Simulation summary

Formula; Case; Method; Remark; Result
gaseous AlFBr; name: bromofluoroaluminium; binary-encounter-Bethe (BEB) theory on Hartree-Fock orbitals with an ωB97M-V threshold; not checked against measurements; "peak total electron-impact ionization cross section 7.53 Å²; electron energy at the peak of the ionization cross section 66 eV"
a free-standing (100) film of 6 cation layers cut from polar orthorhombic (Pca21) HfO2; polar axis c, 1×2 cell, bare, doped with 2 Al for Hf and 1 O vacancy per 51 Å² cell, dopants in the outermost cation layer; r2SCAN+rVV10; "not checked against measurements; the doped film is only metastable"; "mean effective coordination number of Al 4.3; mean bond length of Al 1.820 Å; mean Bader charge of Al 2.49 e; shortest distance from Al to Al 3.56 Å; shortest distance from Al to O vacancy 2.53 Å; mean change in the bond vectors far from the dopants 0.01 Å"